rev-vdW-DF2 predicts that the reaction cyclo[CH(Si)CHCHCHCH]* → (Cp)* + Si* on Si-terminated tetragonal MoSi2(112) (remark: this method missed its lab check) has an activation barrier relative to the adsorbed reactant of 0.45 eV.

DLPNO-CCSD(T)/CBS//B3LYP-D4 plus ωB97M-V/SMD solvation gives the aqueous cleavage of the Si-H bond of Si(OSiH3)(SiH3)(OH)-H (a cluster model of silicon with oxygen) by OH⁻ (3 further explicit waters, etchant at 1 mol/L, associative path) (remark: this method missed its lab check) a maximum Gibbs energy rise from the reactants or any minimum to a later transition state at 25 °C of 52.5 kJ mol⁻¹ and a common logarithm of the transition-state theory (TST) rate per bond per second in 1 molar etchant at 25 °C of 3.6.

r2SCAN gives substitutional carbon neighboring a nickel interstitial defect (C_Si–Niᵢ) in silicon (charge 0, Cs symmetry, atom: the defect's C, with 4 Si as neighbours) (remark: further local modes may be missing) a largest wavenumber from the one-atom partial Hessian (rest of the lattice frozen) of 569 cm^-1, a ν̃_E (intermediate-stiffness axis, all other atoms fixed) of 562 cm^-1 and an Einstein-oscillator wavenumber ν̃_E for one atom vibrating along its axis of smallest force constant in an otherwise rigid lattice of 549 cm^-1.

PBEsol + non-self-consistent spin-orbit coupling on rescaled r²SCAN geometries predicts that an isolated [100] nanowire with a diameter of 1.65 nm, made of tungsten disilicide [I4/mmm] (51 atoms per repeat, as W17Si34, 300 K, current along the wire) (remark: not checked against measurements; functionals differ widely on its moments; the k-mesh may miscount a channel) has a G_ball of 8.45 G₀, a conductance per unit cross-section in the ballistic limit of 0.308 ×10¹⁵ S/m², an area-normalized ballistic conductance relative to bulk of 2.35 and a CRTA conductivity divided by the bulk value at identical τ of 0.628.

RPBE on rescaled r²SCAN geometries predicts that an isolated [21̄1̄0] nanowire with a diameter of 1.51 nm, made of ruthenium [P6₃/mmc] (36 atoms per repeat) (remark: functionals differ widely on its moments; its moments gain little, and may vanish with more k-points) has a max. site magnetic moment of 0.00 μ_B.

r2SCAN predicts that a Ga atom (bonded to 5 O; 2.96 Å from the defect) at an O vacancy (charge +2; the missing O was bonded to 3 In; nearest metals In at 1.9 Å, In at 2.3 Å, In at 2.3 Å, Ga at 3.0 Å and Ga at 3.5 Å) in amorphous InGaZnO₄ quenched at 3 K/ps (remark: not checked against measurements; a learned potential made the glass; without the cell's charged background, about 0.2 eV higher per unit of positive charge; with the core hole its sign may differ) has an initial-state ΔBE(Ga 1s) vs. the Ga mean in the defect-free film of 0.24 eV and a change in the atom's initial-state Ga 1s binding energy on introducing the defect of 0.36 eV.

RPBE//rev-vdW-DF2 gives the reaction CH2CH* → CH2C* + H* on Al/Rh-terminated RhAl(110) an activation barrier relative to the adsorbed reactant of 0.63 eV.

LAK on r²SCAN geometries predicts that an O atom (bonded to 4 In; 3.19 Å from the defect) at an O vacancy (charge 0; the missing O was bonded to 4 In; nearest metals In at 1.8 Å, In at 2.2 Å, In at 2.9 Å, In at 3.0 Å and In at 3.1 Å) in amorphous In2O3 (remark: such values missed their lab check; a learned potential made the glass; it may ionize in a larger cell; includes a lasting rearrangement of the glass; the sign means little, as η is near 1) has a ¹⁷O QCC (C_Q) of 1.87 MHz.

r²SCAN+rVV10 gives tetragonal ZrO₂ (P42/nmc) with Si on 12.5% of cation sites in a layer-by-layer filling of adjacent cation planes normal to the polar phase's c axis (stress-free, Zr28Si4O64 cell) (remark: not checked against measurements; the tetragonal cell is distorted, and is tetragonal only on average) a mean optical dielectric constant of 4.87.

HSE06 gives a nickel interstitial defect (Niᵢ) in cubic boron arsenide (remark: a lower state may be missing; this method missed its lab check on levels) a ZPL (e⁻ capture at q = +1) of 1.54 eV, a Franck–Condon shift for electron capture at charge +1 of 0.10 eV, an average phonon energy for electron capture in charge state +1 of 52 meV, a S (Huang–Rhys, lower bound) for e⁻ capture at q = +1 of 1.9, a classical electron capture barrier ΔEb (initial charge +1) of 5.30 eV and a luminescence band maximum for radiative capture of an electron by the defect with charge +1 of 1.44 eV.

LAK on r²SCAN geometries gives an In atom (neighbours O at 2.00, 2.08, 2.23, 2.24 and 2.25 Å; nearest metal Zn at 3.13 Å; 2.74 Å from the defect) at interstitial H (charge 0; as H on metal; nearest metals Zn at 1.7 Å, Zn at 1.9 Å, In at 2.7 Å, Ga at 3.1 Å and In at 3.3 Å) in amorphous In-Ga-Zn oxide (In:Ga:Zn = 3:1:2) (remark: a learned potential made the glass; the structure isn't a minimum in HSE06; this form is never the stable one in HSE06) a s-orbital spin population in the atom's PAW sphere of -0.002 electrons, a p-projected spin density integrated over the atomic PAW sphere of -0.003 electrons and a d spin density integrated over the atom's PAW sphere of 0.000 electrons.

HSE06 on r²SCAN geometries gives an O atom (bonded to 1 Ga and 2 Zn; 3.03 Å from the defect) at an O vacancy holding one H (charge +1; as H on metal; the missing O was bonded to 1 Ga and 3 Zn; nearest metals Zn at 1.7 Å, Zn at 1.9 Å, Zn at 2.2 Å, Ga at 2.9 Å and Zn at 2.9 Å) in amorphous In-Ga-Zn-O (In:Ga:Zn = 1:3:6) (remark: such values missed their lab check; a learned potential made the glass) a ¹⁷O QCC (C_Q) of 5.75 MHz.

ωB97M-V//ωB97X-D3(BJ) predicts that the gas-phase dissociative ionization e⁻ + GeMe(vinyl) → GeMe + C2H3⁺ + 2 e⁻ (remark: not checked against measurements) has a minimum energy thermochemically required for the reaction at 0 K of 11.64 eV.

a collision-limit estimate on ωB97M-V//PBE0-D3(BJ) predicts that the gas-phase reaction Ga(guan) → Ga + guan (guan: N,N'-diisopropyl-2-dimethylamidoguanidinato) (remark: not checked against measurements; unsure, as CCSD(T) disagrees) has an upper bound on log10(k∞/s⁻¹) at 200 °C of -22.4, an upper bound on log10(k∞/s⁻¹) at 300 °C of -15.5 and an upper bound on log10(k∞/s⁻¹) at 400 °C of -10.6.

HSE06 + Boltzmann transport with a constant relaxation time gives B2 CaPd (r2SCAN structure) (remark: the same calculation in r2SCAN missed its lab check on Hall coefficients for a constant mean free path) an ordinary Hall effect (OHE) coefficient at 295 K (weak field, negative for electrons) of -3.38 ×10⁻¹⁰ m³/C.

r²SCAN+rVV10//rev-vdW-DF2 predicts that the TaNCl₂(a) → TaCl₂(a) + N(a) step on an ε-TaN(101̄1) slab terminated by N (remark: the same calculation in rev-vdW-DF2 missed its lab check; the saddle has no imaginary mode on a rigid slab) has an activation barrier relative to the adsorbed reactant of 1.77 eV.

r2SCAN predicts that an oxygen interstitial defect (Oᵢ) in niobium trialuminide [I4/mmm] (most stable site, O next to 5 Al and 1 Nb, O taken from O2 gas) (remark: not checked against measurements) has a solution energy E_sol excluding zero-point energy of -1.57 eV and a solution energy E_sol including zero-point energy of -1.56 eV.

HSE06 ΔSCF on r²SCAN+rVV10 geometries predicts that a surface Al atom (bonded to 3 O, and to S of the adsorbate; 0.3 Å above the adsorbate-free surface's top heavy atom) beside intact adsorbed H2S on clean (0001) face of Al₂O₃ in the alpha phase (coverage 0.73 per nm²) (remark: its lab check passed, but had no case like this; its calibration, in a metal, may not carry over; at best metastable, as a reacted form is lower) has an Al 2p3/2 binding energy (referenced to the vacuum level of the adsorbate-free surface, calibrated to one measured line) of 78.55 eV.

ωB97M-V//PBE0-D3(BJ) predicts that the gas-phase reaction Si(vinyl)(OMe)3 → SiH(OMe)3 + C2H2 (remark: not checked against measurements) has a Δ‡H at 298 K (one step) of 374.3 kJ mol⁻¹, an activation Gibbs energy ΔG‡ at 298 K and 1 bar for a single step of 379 kJ mol⁻¹, an activation Gibbs energy ΔG‡ at 500 K and 1 bar for a single step of 380 kJ mol⁻¹ and an activation Gibbs energy ΔG‡ at 700 K and 1 bar for a single step of 379 kJ mol⁻¹.

ωB97M-V/SMD//B3LYP-D4 predicts that the aqueous cleavage of the Si-H bond of Si(GeH3)3-H (a cluster model of SiGe) by HF2⁻ (3 further explicit waters, etchant at 1 mol/L, associative path) (remark: this method missed its lab check) has a maximum Gibbs energy rise from the reactants or any minimum to a later transition state at 25 °C of 89.8 kJ mol⁻¹, a common logarithm of the transition-state theory (TST) rate per bond per second in 1 molar etchant at 25 °C of -2.9 and a log_10 of the second-order transition-state theory rate constant per bond in M⁻¹ s⁻¹ (25 °C, dilute limit) of -2.9.

rev-vdW-DF2 predicts that the reaction Rh(acac)(cod)* → Rh(CH3C(O)CHC(CH2)O)(cod)* + H* on Rh(211) (acac: acetylacetonate, cod: 1,5-cyclooctadiene) has a breaking C-H bond distance at the TS of 1.44 Å, a TS imaginary mode frequency with a frozen slab (absolute value) of 747 cm^-1, a net Bader charge of the adsorbate at the transition state of -0.32 e and a ZPE correction to Ea,fwd of -0.11 eV.

binary-encounter-Bethe (BEB) theory on Hartree-Fock orbitals with an ωB97M-V threshold gives gaseous TaO(NH2)2 (name: diamidooxotantalum) (remark: not checked against measurements; Hartree-Fock's electronic state may differ from DFT's) a total electron ionization (EI) cross-section maximum of 10.9 Å² and an E(σ_max) for electron-impact ionization of 80 eV.

HSE06//r²SCAN+rVV10 predicts that the removal of one surface atom as SiF3(g) on Si0.5Ge0.5(100)-(2×1), with one Cl on each dimer atom, after replacing 4.9 Cl per nm² by F (1.23 nm² cell) (remark: not checked against measurements; a rebuilt layer, which a real surface needn't reach; an upper bound; one random arrangement of the alloy) has a ΔE_removal at the most favorable site found, with any ligands drawn from the surface of 2.44 eV.

r2SCAN predicts that an O atom (bonded to 1 Ga and 3 Zn; to 1 Ga and 2 Zn without the defect; 3.13 Å from the defect) at an O vacancy (charge 0; the missing O was bonded to 2 Ga and 2 Zn; nearest metals Ga at 1.6 Å, Ga at 1.7 Å, Zn at 2.6 Å, Zn at 2.8 Å and Zn at 3.3 Å) in non-crystalline Ga-Zn oxide of metal composition Ga:Zn = 1:2 (remark: such values missed their lab check; a learned potential made the glass; includes a lasting rearrangement of the glass) has a ¹⁷O QCC (C_Q) of -1.80 MHz and an EFG asymmetry parameter η of 0.47.

HSE06 predicts that antisite arsenic on the aluminum sublattice (As_Al) in aluminum arsenide (in its lowest form at each charge) (remark: not checked against measurements) has an Ω_rel for q = +2 with EF at the valence-band maximum of 2.5 Å³, a relaxation volume ΔV_rel of the +2 charge state, Fermi energy at the conduction band edge of -4.4 Å³, a slope of defect formation energy vs. (001) biaxial tensile strain, charge state +2, Fermi level at VBM of -12 meV/% and a strain derivative of the defect formation energy under uniaxial tension along [110], charge state +2, Fermi level at the VBM of -6 meV/%.

ωB97M-V/SMD//B3LYP-D4 predicts that F⁻-induced Ge-Ge bond breaking in GeH(GeH₃)₂-GeH₃ (a germanium cluster model) in water (3 further explicit waters, etchant at 1 mol/L, direct path with no adduct) (remark: this method missed its lab check) has a reactant complex (RC) electronic energy relative to infinitely separated reactants of -25.0 kJ mol⁻¹, an electronic energy of the first transition state relative to the separated reactants (Ge-F forms and Ge-Ge breaks) of 83.0 kJ/mol, an electronic energy of the intermediate (bond cleaved, new group on the center) relative to the separated reactants of 79.3 kJ mol⁻¹, an electronic energy of the second transition state relative to the separated reactants (Ge-O forms and H transfer) of 116.9 kJ/mol and a ΔE_elec of the product complex vs. separated reactants of 21.2 kJ mol⁻¹.

transition-state theory on rev-vdW-DF2//r²SCAN+rVV10 gives the reaction O-H* + HfCp2Cl2 → O-Hf(C5H5)Cl2* + CpH (HfCp2Cl2 = dichlorobis(cyclopentadienyl)hafnium) at a full inhibitor layer of butanethiol (bound by BuSH + OH* → C4H9S* + H2O; 3.3 per nm²) on amorphous HfO2 with 6.7 OH per nm² (1.19 nm² cell, gas at 10 Pa) (remark: not checked against measurements; a surface atom is drawn up, over an unknown barrier; from a constrained structure, not a true saddle; one patch of a glass that a learned potential made; with estimated vibrations) a base-10 logarithm of the unimolecular rate constant from the adsorbed state in s⁻¹ at 250 °C of -9.8.

RPBE//rev-vdW-DF2 predicts that Ti(NH₂)F₃ on N/Ti-terminated TiN(100) (remark: the same calculation in rev-vdW-DF2 missed its lab check) has an E_form using solid Ti and HF, NH₃ and H₂ gases as references of -6.42 eV.

r²SCAN+rVV10//rev-vdW-DF2 predicts that SiHBr* → SiH* + Br* on the Si/Ti-terminated C54-TiSi₂(131) surface (lattice parameters a < b < c) (remark: not checked against measurements) has a reaction energy relative to isolated adsorbed species, without coadsorbate interactions of -0.54 eV.

r²SCAN with spin–orbit coupling + Boltzmann transport with a constant mean free path predicts that Bi3 In4 Pb1 [I4/mcm] (r2SCAN structure) (remark: the same calculation in r2SCAN missed its lab check; without dispersion, so weakly bound layers or chains may lie too far apart; so anisotropic that a polycrystal's value can lie far from the mean) has a weak-field ordinary Hall coefficient at 295 K with the magnetic field along the a axis of 1.56 ×10⁻¹⁰ m³/C, an ordinary Hall resistivity per unit field ρH/B at 295 K for weak B along c (negative for electron-like conduction) of 0.936 ×10⁻¹⁰ m³/C and an orientation-averaged normal Hall coefficient at 295 K (low field, negative for n-type conduction) of 1.35 ×10⁻¹⁰ m³/C.

HSE06 ΔSCF on r²SCAN+rVV10 geometries predicts that a C atom (in C7H12HfNO2; bonded to H, 2 C and Hf; one of 5 alike) of the adsorbed product of the step O-Hf(C5H5)(NMe2)2* + H2O2 → O-Hf(C5H5)(NMe2)(OOH)* + HNMe2 (earlier: HfCp(NMe2)3 binds at O-H and loses NMe2 as HNMe2) on (101) surface of α-cristobalite SiO₂ with a single-silanol density of 4.9 nm⁻² (coverage 0.61 per nm²) (remark: not checked against measurements; the product may have lower forms) has a BE(C 1s) − BE(C 1s of C bonded to H, 2 C and Hf in gaseous HfCp(NMe2)3) of 0.07 eV.

HSE06 gives an aluminum-for-germanium substitution (Al_Ge) in α-germanium selenide [Pnma] a dNN(Al–Se) at q = +1 of 2.35 Å, an Al dopant offset from the lattice site at q = +1 of 0.62 Å, a dNN(Al–Se) at q = 0 of 2.45 Å, an Al dopant offset from the lattice site at q = 0 of 0.16 Å, a dNN(Al–Se) at q = -1 of 2.49 Å and an Al dopant offset from the lattice site at q = -1 of 0.17 Å.